Q: What does DFT-PBEsol give for InGaAlSb3 (Pmm2)?
A: The energy of formation is -0.09 eV per atom.

Q: What does DFT-r2SCAN give for tetragonal Hf1 P2 Sc1 Ti2 (I4mm, no. 107)?
A: The energy of formation is -1.22 eV per atom.

Q: What does DFT-PBEsol give for tetragonal Ba4 I1 Sb1 Te2 (I4/mmm, no. 139)?
A: The elastic constant C13 is 7.75 GPa, the elastic constant C33 is 63.05 GPa, the elastic constant C44 is 9.39 GPa, the Poisson's ratio (Hill average) is 0.266, the longitudinal speed of sound in a polycrystal is 3.104 km/s and the transverse speed of sound in a polycrystal is 1.753 km/s.

Task: estimate the DFT-r2SCAN result for rhombohedral Ga1 In4 N2 Sb3 (R3m, no. 160).
Answer: energy of formation 0.16 eV per atom

Task: estimate the PET-OMAD-S (machine-learned potential) result for hexagonal C1 Hf1 Se1 Zr1 (P-6m2, no. 187).
Answer: energy of formation -1.30 eV per atom

Q: What does DFT-HSE06 give for trigonal As1 B4 N2 P1 (P3m1, no. 156) (shear strain of +0.75% between the [11-20] and [0001] directions) (remark: doubtful)?
A: The computed band gap is 0.38 eV.

Q: What does DFT-r2SCAN give for orthorhombic In1 N3 Sc2 (Immm, no. 71)?
A: The longest distance from N to its first shell of neighbours is 2.336 Å.

Q: What does DFT-r2SCAN give for Ga2Al2AsSb3 (R3m)?
A: The lowest optical phonon at the zone centre (negative if imaginary) is 41.88 cm⁻¹.

Q: What does DFT (LDA) give for rhombohedral Al2 As2 In3 N3 (R3m, no. 160) (under 1.5 GPa)?
A: The volume is 17.3 Å³ per atom.

Task: estimate the HSE12s result for trigonal Re3 S6 Te2 W1 (P3m1, no. 156).
Answer: net moment 0.08 μB per atom

Task: estimate the r²SCAN+rVV10 result for monoclinic I6 Pb2 Zn1 (C2/m, no. 12).
Answer: mean distance from the Zn site to its 6 nearest neighbours 2.906 Å

Task: estimate the optPBE-vdW result for GeSe2 (P63mc).
Answer: density of states within about 0.2 eV of the Fermi level 0.364 states/eV per atom

Task: estimate the DFT-r2SCAN result for tetragonal In2 Mg6 O1 (P4/mmm, no. 123).
Answer: density 3.790 g/cm³, mean distance to the nearest neighbour 2.569 Å, lattice constant a 4.437 Å, lattice constant c 8.712 Å and mean distance from the O site to its 6 nearest neighbours 2.185 Å

Q: What does DFT-PBEsol give for tetragonal Ba3 Mg2 Zn1 (P4/mmm, no. 123)?
A: The volume is 36.5 Å³ per atom.

Q: What does DFT-HSE06 give for ScHfV2P2 (I4mm)?
A: The bulk modulus is 176 GPa.

Task: estimate the DFT-PBEsol result for orthorhombic Au2 Cr1 Fe1 Pd8 (Fmmm, no. 69) (remark: not the ground state).
Answer: energy of formation -0.03 eV per atom